First-principles data

HSE06 predicts that the vacancy–Hf complex (Va(Al)–Hf(Al)) in alpha-alumina (space group No. 167) (charge 0, spin 1, about C1 symmetry, nucleus: Hf with 6 O at 1.90 to 2.25 Å, part of the defect, 3.48 Å from the atom with the most spin) (remark: the isotropic part lacks core polarization) has a hafnium-177 hyperfine interaction tensor eigenvalue closest to zero of -0.41 MHz, an intermediate-magnitude principal value of the ¹⁷⁷Hf hyperfine tensor of -0.52 MHz and a ¹⁷⁷Hf principal hyperfine coupling constant (largest in magnitude) of -0.55 MHz. PBEsol ΔSCF on r2SCAN+rVV10 geometries predicts that an N atom (in Cl2H2NV; bonded to 2 H and V; donating an H bond to O) of the adsorbed product of the step O-VCl3* + NH3 → O-VCl2(NH2)* + HCl (earlier: VCl4 binds at O-H and loses Cl as HCl) on α-cristobalite SiO2(101) surface with 4.9 single silanol groups per nm² (0.61 nm⁻² coverage) (remark: its lab check passed, but had no case like this; the product may have lower forms) has a N 1s BE (vs. E_vac of the adsorbate-free surface, one-point calibration to experiment) of 404.08 eV. RPBE//rev-vdW-DF2 gives the splitting of surface-bound SiH3Cl into adsorbed SiH2Cl and one hydrogen adatom on the silicon-terminated (112) face of tetragonal MoSi2 precovered with 6.5 bromine atoms per square nanometer (cell cross-section 1.24 nm^2) (remark: the layer has a lower arrangement that the search missed; the barrier may be too high, as the path starts above the reactants' lowest state; the surface itself rearranges; the layer rearranges into a higher form than its reference, and a lower one may exist) a transition-state energy relative to the gas-phase reactant of 1.98 eV. TASK on r2SCAN+rVV10 geometries gives 2H-WSe2:Sn (P63/mmc, [Sn] = 6.7×10²⁰ cm⁻³, 4.17% of W sites) (layered bulk, ordered neutral dopant array, undoped-host r2SCAN+rVV10 cell, -6m2 site, no SOC) (remark: not checked against measurements; another form is close in energy, and other methods may prefer it; the valence band edge is ill-defined) a calculated ⟨E_IB⟩ − E_V of the lowest minority-spin gap impurity band of 0.38 eV, a calculated bottom of the lowest minority-spin impurity band in the gap, above the valence band edge of 0.05 eV, a calculated lowest minority-spin in-gap IB top above the VBM of 0.60 eV, an occupancy of the lowest minority-spin impurity band in the band gap of 33 %, a Sn site-projected fraction of the lowest minority-channel impurity band in the gap of 3 % and a contribution from atoms neighbouring the Sn impurity to the lowest-lying minority-spin defect band in the gap of 7 %. harmonic transition-state theory on rev-vdW-DF2 gives *CHC(O)CCHO + *O → *CC(O)CCHO + *OH on Ir(100) (remark: this method missed its lab check on barriers; a lower minimum lies just before the saddle) a log10 of the forward rate constant in s⁻¹ at 200 °C, per site at unit coverages of 6.7, a log10 of the forward rate constant in s⁻¹ at 300 °C, per site at unit coverages of 7.8 and a log10 of the forward rate constant in s⁻¹ at 400 °C, per site at unit coverages of 8.5. r2SCAN-D4/SMD//B3LYP-D4 predicts that Si–O bond cleavage in SiF3-OSi(OH)F2 (a cluster model of SiO2) by H3PO4 in aqueous solution (3 additional explicit H₂O, etchant at 1 mol L⁻¹, associative reaction path) (remark: this method missed its lab check) has a relative Gibbs energy of the adduct INT2 (25 °C, separated reactants as zero) of 2.9 kJ/mol and a G(product complex) − G(separated reactants) at 25 °C of 11.7 kJ/mol. r2SCAN gives an O atom (bonded to 3 Ga; 3.66 Å from the defect) at an O vacancy holding one H (charge -1; as H on metal; the missing O was bonded to 1 In, 1 Ga and 1 Zn; nearest metals Ga at 1.6 Å, Zn at 1.7 Å, In at 2.5 Å, Zn at 3.2 Å and Ga at 3.2 Å) in amorphous In-Ga-Zn oxide (In:Ga:Zn = 1:2:1) (remark: not checked against measurements; a learned potential made the glass; metals trap two of the electrons, and in HSE06 such forms are almost never as stable as charge +1; without the cell's charged background, about 0.2 eV higher per unit of positive charge; with the core hole its sign may differ) an O 1s XPS binding energy shift (initial-state approximation) referenced to the mean of all O sites in the defect-free film of 0.33 eV and an initial-state O 1s core-level binding energy shift relative to the same atom in the defect-free structure of -0.14 eV. LAK on r2SCAN geometries gives 4H-SiC (P63mc) doped with selenium to 3.0×10²¹ cm⁻³ (6.25% of the carbon sites) (uncharged dopants in a regular array, each on a hexagonal site next to 4 silicon atoms, r2SCAN lattice as before doping, 3m symmetry at the dopant, SOC ignored) (remark: not checked against measurements; the structure may be peculiar to so small a cell; another form is close in energy, and other methods may prefer it) an energy of the lowest VBM-derived level in the doped crystal relative to the undoped VBM of -0.474 eV, a spectral weight w of the lowest-lying state split from the VB edge of 28 %, a ΔE on doping of the 2nd-lowest split VBM level of 0.211 eV and a spectral weight carried by the second-lowest component of the split valence band maximum of 67 %. PBEsol on r2SCAN geometries gives Ir diffusing by the vacancy mechanism in cobalt disilicide (space group No. 225) (starting from an Ir_Si–V_Si pair, whose minimum-energy arrangement puts Ir on the Co sublattice) (remark: not checked against measurements; the host rearranges differently round the pair and the lone vacancy) a solute–vacancy binding energy (positive = attractive) of 0.43 eV. harmonic transition-state theory on optB88-vdW//rev-vdW-DF2 predicts that the dissociation of adsorbed AlCl3 into adsorbed AlCl2 and Cl on CH2CHCH2-precovered Al/Ir-terminated IrAl(110) (2.9 CH2CHCH2/nm²) (cell cross-section 1.02 nm^2) (remark: the same calculation in rev-vdW-DF2 missed its lab check on clean surfaces' barriers; the saddle has no imaginary mode on a rigid slab; may be too fast, as any rise to the separated fragments isn't counted) has a log10 k_fwd (s⁻¹) at 200 °C of 6.7, a log10 k_fwd (s⁻¹) at 300 °C of 7.7, a log10 k_fwd (s⁻¹) at 400 °C of 8.4 and a log₁₀ of the reaction probability per gas-surface collision at 300 °C, without blocking by the layer of 0.0. RPBE//rev-vdW-DF2 gives CH2CH* → CH2C* + H* on Si/Ti-terminated Ti5Si3(0001) (remark: the program warned about an electronic state) an activation barrier relative to the adsorbed reactant of 0.66 eV. harmonic transition-state theory on rev-vdW-DF2 gives the TaN(10-11) surface reaction Ta(CH3)2* → Ta(CH2)(CH3)* + H* (ε phase, N-terminated slab) (remark: this method missed its lab check on barriers) a log10 k_fwd (s⁻¹) at 200 °C of 9.9, a log10 k_fwd (s⁻¹) at 300 °C of 10.5, a log10 k_fwd (s⁻¹) at 400 °C of 10.9 and a log10 k_b (s⁻¹ per site, unit coverages) at 300 °C of 4.1. HSE06-D3(BJ)//r2SCAN+rVV10 predicts that the reaction Zr(CO)* + CO(g) → Zr(CO)2* at the added Zr atom (originally bonded to 6 F) on β-ZrF4(100) bearing one additional ZrF4 unit (1.54 nm^2 surface supercell) (remark: not checked against measurements) has a reaction energy for uptake of the ligand of -0.30 eV. PBEsol ΔSCF on HSE06 geometries gives a Ge atom (bonded to 1 F at 1.75 Å, 1 Si at 2.45 Å and 2 Ge at 2.47 to 2.50 Å; bonded to the added F; 0.5 Å into the Si0.25Ge0.75 from the interface) at a Ge dangling bond (backed by two Ge and one Si) with added F (charge 0; 0.2 Å into the amorphous SiO2 from the interface) in a stack of SiO2 on unstrained Si0.25Ge0.75(001) (remark: atoms' shifts narrowly missed their lab check; one small model of the interface; the alloy is an ordered stand-in) a Ge 2p chemical shift relative to the same atom in the absence of the defect of 0.56 eV, an initial-state term of ΔE_B(Ge 2p) relative to the same atom in the defect-free model of 0.38 eV and a contribution of final-state screening to the germanium 2p XPS shift compared with the same atom without the defect of 0.18 eV. HSE06-D3(BJ)//r2SCAN+rVV10 predicts that the etch step *Ta + *OH + HBr(g) → *Ta-Br + H2O(g) (HBr turning OH into H2O) on amorphous Ta2O5 with a surface OH density of 4.7 nm⁻² (site Ta initially bonded to O at 1.86, 1.90, 1.93, 1.97, 2.16 and 2.17 Å, 1.27 nm² cell) (remark: not checked against measurements; a barrierless path may exist; a higher saddle may lie on the way; one patch of a glass that a learned potential made; the saddle covers only a later part of the step; the surface is metastable, as it has a lower form) has an activation barrier with respect to the path's initial configuration of 0.43 eV and an E_TS (relative to separated reactants) of -0.47 eV. RPBE//rev-vdW-DF2 predicts that the reaction Mo((CH3)3CN)2(N(CH3)2)2* → Mo((CH3)3CN)(N(CH3)2)2* + (CH3)3CN* on Si-terminated Mo3Si(110) (remark: this method puts whole depositions too far uphill) has a surface reaction energy ΔE, each adsorbate in its own cell of -1.24 eV.